First-principles data

Si, Cr_{Si} center, neutral charge state, spin moment 2 μB, defect density 1×10²⁰ cm⁻³ by HSE06 (partly with r2SCAN force constants) + T-matrix and Boltzmann transport (remark: the same calculation in r2SCAN missed its lab check; leaves out scattering by the defect's spin or reorientation; from a small supercell, whose images affect the defect strongly) => reduction of the lattice thermal conductivity at 300 K 52 %, added thermal resistivity at 300 K 6.3 m K/kW
ZnInGaO4 (space group R3m), Si_{Zn} center, orientationally averaged, ordered configuration, 1×10²⁰ cm⁻³ defects in the +2 charge state, without scattering by free carriers by HSE06 (partly with r2SCAN force constants) + T-matrix and Boltzmann transport (remark: the same calculation in r2SCAN missed its lab check on dopants that give free carriers; the defect's scattering is probably a little low; the real, disordered material conducts heat much less well; probably a little high, from the phonon mesh) => reduction of the lattice thermal conductivity at 300 K 31 %, added thermal resistivity at 300 K 18 m K/kW
4H-SiC, Na_{Si} center, 4H structure, k site of the Si sublattice, charge state 0, 2S = 3, n_def = 1e20 cm⁻³, isotropic average by PBEsol (partly with r2SCAN force constants) + T-matrix and Boltzmann transport (remark: the same calculation in r2SCAN missed its lab check; leaves out scattering by the defect's spin or reorientation; the change in the bonds probably reaches beyond the atoms calculated; from a small supercell, whose images affect the defect strongly) => reduction of the lattice thermal conductivity at 300 K 61 %, added thermal resistivity at 300 K 3.6 m K/kW
AlN, Y_{Al} center, defect charge q = 0, n_def = 1 × 10^20 cm^-3, orientation-averaged by HSE06 (partly with r2SCAN force constants) + T-matrix and Boltzmann transport (remark: the same calculation in r2SCAN missed its lab check) => reduction of the lattice thermal conductivity at 300 K 61 %, added thermal resistivity at 300 K 4.6 m K/kW
beta-Si3N4 (space group P6_3/m), As_{N} center, site N 6h, q=+2, As off-site (interstitial + vacancy type), no ph-e scattering, N_def = 1e20 cm^-3, directional avg. by r2SCAN + T-matrix and Boltzmann transport (remark: this method missed its lab check on dopants that give free carriers; the defect's scattering is probably a little low; this method makes the pure crystal's conductivity far too high; a defect's relative effect may be much too large) => reduction of the lattice thermal conductivity at 300 K 73 %
C (space group Fd-3m), H_{C} center, neutral, off-center H, 1 unpaired electron, defect concentration 1×10²⁰ cm⁻³ by PBEsol (partly with r2SCAN force constants) + T-matrix and Boltzmann transport (remark: the same calculation in r2SCAN missed its lab check; leaves out scattering by the defect's spin or reorientation; from a small supercell, whose images affect the defect strongly) => reduction of the lattice thermal conductivity at 300 K 78 %, added thermal resistivity at 300 K 1.5 m K/kW
BN (space group F-43m), Zn on B's site, charge +1, 2 unpaired electrons, no free-carrier scattering, 1e20 defects/cm³ by PBEsol (partly with r2SCAN force constants) + T-matrix and Boltzmann transport (remark: the same calculation in r2SCAN missed its lab check on dopants that give free carriers; the defect's scattering is probably a little low; leaves out scattering by the defect's spin or reorientation; rough, as its spin state depends on the k-points) => reduction of the lattice thermal conductivity at 300 K 64 %, added thermal resistivity at 300 K 2.1 m K/kW
c-BAs, C_{i} center, net charge +1, 1 unpaired e⁻, 1E20 defects/cc, free-carrier scattering omitted by r2SCAN + T-matrix and Boltzmann transport (remark: this method missed its lab check on dopants that give free carriers; leaves out scattering by the defect's spin or reorientation) => reduction of the lattice thermal conductivity at 300 K 89 %, added thermal resistivity at 300 K 5.6 m K/kW
ZnO, Li_{Zn} center, charge state -1, free-carrier scattering neglected, defect concentration 1 × 10²⁰ cm⁻³, directionally averaged by HSE06 (partly with r2SCAN force constants) + T-matrix and Boltzmann transport (remark: the same calculation in r2SCAN missed its lab check on dopants that give free carriers; the defect's scattering is probably a little low) => reduction of the lattice thermal conductivity at 300 K 18 %, added thermal resistivity at 300 K 4.1 m K/kW
bixbyite In2O3 (space group Ia-3), Hf on In's site, C2-symmetric In site, charge +1, no free-carrier scattering, 1e20 defects/cm³ by r2SCAN + T-matrix and Boltzmann transport (remark: this method missed its lab check on dopants that give free carriers; the defect's scattering is probably a little low) => reduction of the lattice thermal conductivity at 300 K 4.4 %, added thermal resistivity at 300 K 3.4 m K/kW
zinc-blende AlAs (space group F-43m), V on Al's site, neutral, 2 unpaired electrons, 1e20 defects/cm³ by HSE06 (partly with r2SCAN force constants) + T-matrix and Boltzmann transport (remark: the same calculation in r2SCAN missed its lab check; leaves out scattering by the defect's spin or reorientation) => reduction of the lattice thermal conductivity at 300 K 44 %, added thermal resistivity at 300 K 7.8 m K/kW
alpha-Al2O3 (space group R-3c), interstitial N, charge -3, no free-carrier scattering, 1e20 defects/cm³, averaged over directions by HSE06 (partly with r2SCAN force constants) + T-matrix and Boltzmann transport (remark: the same calculation in r2SCAN missed its lab check on dopants that give free carriers; the defect's scattering is probably a little low) => reduction of the lattice thermal conductivity at 300 K 28 %, added thermal resistivity at 300 K 10 m K/kW
GaP, F_{P} center, 1×10²⁰ cm⁻³ defects in the +2 charge state, F displaced from the lattice site on relaxation, without phonon–carrier scattering by r2SCAN + T-matrix and Boltzmann transport (remark: this method missed its lab check on dopants that give free carriers; the defect's scattering is probably a little low) => reduction of the lattice thermal conductivity at 300 K 72 %, added thermal resistivity at 300 K 25 m K/kW
zinc-blende GeSi (space group F-43m), B on Si's site, ordered model, charge -1, no free-carrier scattering, 1e20 defects/cm³ by PBEsol (partly with r2SCAN force constants) + T-matrix and Boltzmann transport (remark: the same calculation in r2SCAN missed its lab check on dopants that give free carriers; the real, disordered material conducts heat much less well) => reduction of the lattice thermal conductivity at 300 K 21 %, added thermal resistivity at 300 K 2.4 m K/kW
monoclinic Ga2O3, Sb_{Ga} center, octahedrally coordinated Ga site, q = +2, defect density 1e20 cm⁻³, without phonon-carrier scattering, orientation-averaged by r2SCAN + T-matrix and Boltzmann transport (remark: this method missed its lab check on dopants that give free carriers; the defect's scattering is probably a little low; probably a little high, from the phonon mesh) => reduction of the lattice thermal conductivity at 300 K 9.5 %, added thermal resistivity at 300 K 5.6 m K/kW
zinc-blende InAs (space group F-43m), Sb on In's site, charge +2, no free-carrier scattering, 1e20 defects/cm³ by PBEsol (partly with r2SCAN force constants) + T-matrix and Boltzmann transport (remark: the same calculation in r2SCAN missed its lab check on dopants that give free carriers; the defect's scattering is probably a little low; the host's gap nearly or wholly closes in this functional) => reduction of the lattice thermal conductivity at 300 K 21 %, added thermal resistivity at 300 K 13 m K/kW
MgO, Cu_{Mg} center, defect charge -1, concentration 1e20 cm⁻³, carrier-phonon scattering not included by PBEsol (partly with r2SCAN force constants) + T-matrix and Boltzmann transport (remark: the same calculation in r2SCAN missed its lab check on dopants that give free carriers; the defect's scattering is probably a little low) => reduction of the lattice thermal conductivity at 300 K 20 %, added thermal resistivity at 300 K 4.6 m K/kW
zinc-blende BP, As_{B} center, net charge +1, 1 unpaired e⁻, 1E20 defects/cc, free-carrier scattering omitted by r2SCAN + T-matrix and Boltzmann transport (remark: this method missed its lab check on dopants that give free carriers; leaves out scattering by the defect's spin or reorientation) => reduction of the lattice thermal conductivity at 300 K 69 %, added thermal resistivity at 300 K 4.7 m K/kW
monoclinic ZrO2 (space group P21/c), vacancy on O's site, fourfold O site, charge +2, no free-carrier scattering, 1e20 defects/cm³, averaged over directions by PBEsol (partly with r2SCAN force constants) + T-matrix and Boltzmann transport (remark: the same calculation in r2SCAN missed its lab check on dopants that give free carriers; the defect's scattering is probably a little low; the host's anharmonic force constants fit less well than usual; a lower structure may have been missed; this charge state may not be the stable one) => reduction of the lattice thermal conductivity at 300 K 17 %, added thermal resistivity at 300 K 19 m K/kW
zinc-blende AlP, As_{P} center, neutral defects at 1e20 cm⁻³ by HSE06 (partly with r2SCAN force constants) + T-matrix and Boltzmann transport (remark: the same calculation in r2SCAN missed its lab check) => reduction of the lattice thermal conductivity at 300 K 41 %, added thermal resistivity at 300 K 6.5 m K/kW
InP, Si_{In} center, defect charge +1, concentration 1e20 cm⁻³, carrier-phonon scattering not included by HSE06 (partly with r2SCAN force constants) + T-matrix and Boltzmann transport (remark: the same calculation in r2SCAN missed its lab check on dopants that give free carriers; the defect's scattering is probably a little low) => reduction of the lattice thermal conductivity at 300 K 53 %, added thermal resistivity at 300 K 16 m K/kW
GaN, Er_{Ga} center, defect charge q = 0, n_def = 1 × 10^20 cm^-3, orientation-averaged by r2SCAN + T-matrix and Boltzmann transport (remark: this method missed its lab check) => reduction of the lattice thermal conductivity at 300 K 59 %, added thermal resistivity at 300 K 6.0 m K/kW
zinc-blende GaAs (space group F-43m), Mo on Ga's site, charge +1, 2 unpaired electrons, no free-carrier scattering, 1e20 defects/cm³ by PBEsol (partly with r2SCAN force constants) + T-matrix and Boltzmann transport (remark: the same calculation in r2SCAN missed its lab check on dopants that give free carriers; the defect's scattering is probably a little low; leaves out scattering by the defect's spin or reorientation; from a small supercell, whose images affect the defect strongly) => reduction of the lattice thermal conductivity at 300 K 29 %, added thermal resistivity at 300 K 11 m K/kW